{"compound": "LaCoIrO6", "space_group": "P312", "method": "r²SCAN+U", "cell volume per atom [Å^3/atom]": 12.8}